Simulation summary

Calculations on nickel orthosilicate (space group Fd-3m) (temperature: 300) with Boltzmann equation in PET-OMat, on a structure that the potential relaxed and DFT didn't yield a mean width of the phonons, as a share of their frequency, at 300 K by the Boltzmann equation in a learned potential of 1.08 %, a share of the lattice thermal conductivity that is tunnelling between modes at 300 K by the Boltzmann equation in a learned potential of 1.90 %, a share of the heat-carrying phonons' scattering that is by four-phonon collisions at 300 K by the Boltzmann equation in a learned potential of 3.3 % and a free path beyond which half of the heat is carried at 300 K by the Boltzmann equation in a learned potential of 92.9 nm.